Relaxed structures from a DFT study of Mg on Si's site next to P on Si's site in SiC (P63mc); 4H polytype, on the quasi-cubic site of Si and the quasi-cubic site of Si

They can include metastable forms, forms that only their symmetry keeps from distorting, and reference structures, such as a clean host or a free molecule. Many lattices were held, and may come from another functional. Learned potentials proposed many of the starting structures, and made any amorphous part.

A supercell with the defect (80 C, 1 Mg, 1 P and 78 Si atoms, charge +1, net moment 2 μB), relaxed in HSE06:
160
Lattice="-6.1558 10.6622 0 7.6948 -2.6655 -10.0772 -12.3116 -5.3311 0" pbc="T T T"
Si -6.156 -5.318 -10.074
Si -3.106 -5.341 -10.068
Si -1.539 -2.652 -10.072
Si 4.625 -2.63 -10.06
Si -9.213 -0.001 -10.076
Si -6.163 -0.009 -10.075
Si 0.009 0.009 -10.071
Si -1.498 2.646 -10.056
Si -7.712 2.673 -10.072
Si -4.638 2.653 -10.059
Si 0.049 5.317 -10.059
Si 1.537 7.994 -10.075
C -6.159 5.337 -8.266
C -6.155 -5.326 -8.186
C -3.085 -5.329 -8.185
C -7.693 -2.666 -8.187
C -4.617 -2.662 -8.188
C -1.541 -2.662 -8.189
C 1.542 -2.666 -8.191
C 4.622 -2.66 -8.18
C -9.226 0.001 -8.188
C -6.154 0 -8.187
C -3.077 0.004 -8.189
C 0.005 0.003 -8.185
C 3.079 -0.003 -8.191
C -10.771 2.666 -8.187
C -7.695 2.667 -8.191
C -4.62 2.666 -8.187
C -1.528 2.665 -8.178
C 1.544 2.666 -8.188
C 0.014 5.329 -8.178
C -3.051 5.328 -8.018
Si -4.624 -6.222 -7.555
Si -6.154 -3.551 -7.557
Si -3.084 -3.55 -7.557
Si 0.002 -3.539 -7.571
Si -7.693 -0.89 -7.557
Si -4.617 -0.888 -7.556
Si -1.537 -0.882 -7.559
Si 1.542 -0.888 -7.556
Si 4.617 -0.884 -7.555
Si -9.236 1.775 -7.556
Si -6.159 1.773 -7.555
Si -3.072 1.779 -7.557
Si 3.079 1.774 -7.562
Si -7.707 4.439 -7.572
Si -4.602 4.441 -7.561
Si 1.55 4.441 -7.551
Si 0.003 7.107 -7.553
Si 0.009 1.776 -7.549
Si -1.524 4.44 -7.529
Si -3.071 7.109 -7.544
C -7.699 -6.219 -5.662
C -9.24 -3.56 -5.669
C -6.157 -3.553 -5.659
C -3.084 -3.552 -5.66
C -10.768 -0.891 -5.657
C -7.697 -0.89 -5.664
C -4.619 -0.889 -5.659
C -1.54 -0.89 -5.665
C 1.536 -0.891 -5.661
C -12.312 1.774 -5.658
C -9.235 1.776 -5.66
C -6.16 1.774 -5.666
C -3.079 1.78 -5.664
C 0.001 1.773 -5.656
C -10.776 4.441 -5.661
C -7.69 4.445 -5.682
C -4.635 4.438 -5.664
C -6.155 7.098 -5.678
C -1.522 4.432 -5.635
C -3.077 7.119 -5.646
Si -7.704 -2.669 -5.057
Si -1.536 -2.669 -5.053
Si -9.231 5.331 -5.055
Si -3.076 5.33 -5.052
Si -6.163 -5.332 -5.048
Si -4.621 -2.662 -5.032
Si -12.305 -0.002 -5.03
Si -9.232 -0.002 -5.037
Si -6.159 0 -5.042
Si -3.078 0.003 -5.048
Si 0 -0.002 -5.039
Si 3.075 -0.001 -5.041
Si -13.849 2.667 -5.036
Si -10.774 2.664 -5.038
Si -7.694 2.666 -5.046
Si -4.622 2.662 -5.041
Si -1.534 2.662 -5.031
Si 1.539 2.664 -5.039
Si -6.158 5.329 -5.039
Si -4.616 7.997 -5.04
C -7.712 -2.67 -3.176
C -6.16 0.003 -3.156
C -3.077 0.009 -3.161
C -7.693 2.669 -3.156
C -4.617 2.662 -3.151
C -12.326 5.33 -3.157
C -9.222 5.327 -3.168
C -6.153 5.33 -3.153
C -3.079 5.327 -3.155
C -7.682 7.989 -3.165
C -4.615 7.996 -3.15
C -9.236 -5.329 -3.144
C -10.776 -2.666 -3.144
C -4.627 -2.66 -3.11
C -12.308 0.002 -3.142
C -9.234 -0.001 -3.14
C -0.002 -0.002 -3.148
C -13.85 2.665 -3.148
C -10.773 2.668 -3.146
C -1.538 2.664 -3.144
Si -10.77 6.194 -2.556
Si -10.778 -4.443 -2.52
Si -7.701 -4.428 -2.541
Si -12.314 -1.774 -2.52
Si -9.236 -1.781 -2.531
Si -6.207 -1.766 -2.525
Si -3.051 -1.765 -2.55
Si -13.852 0.886 -2.523
Si -10.774 0.891 -2.518
Si -7.695 0.896 -2.521
Si -4.619 0.884 -2.527
Si -1.537 0.891 -2.52
Si -15.386 3.554 -2.524
Si -12.315 3.553 -2.524
Si -9.23 3.554 -2.526
Si -6.152 3.554 -2.524
Si -3.078 3.553 -2.522
Si -7.688 6.218 -2.528
Si -4.611 6.219 -2.524
Si -6.149 8.884 -2.523
C -6.386 -1.722 -0.676
C -10.761 5.977 -0.702
C -9.009 9.002 -0.695
C -10.778 -4.44 -0.622
C -12.309 -1.769 -0.624
C -9.231 -1.809 -0.599
C -13.852 0.886 -0.625
C -10.773 0.886 -0.622
C -7.71 0.916 -0.624
C -4.629 0.868 -0.627
C -1.525 0.908 -0.624
C -12.327 3.55 -0.627
C -9.227 3.543 -0.627
C -15.373 3.571 -0.627
C -6.15 3.555 -0.626
C -3.08 3.55 -0.624
C -7.681 6.218 -0.626
C -4.606 6.224 -0.625
C -13.859 6.296 -0.61
C -6.122 8.887 -0.626
P -7.723 -2.634 -0.021
Si -12.315 0.004 0
Si -6.191 0.006 -0.001
Si -10.773 2.669 0.001
Si -4.62 2.658 -0.003
Si -6.141 5.329 0
Si -3.078 5.326 -0.001
Mg -10.792 8.02 -0.039
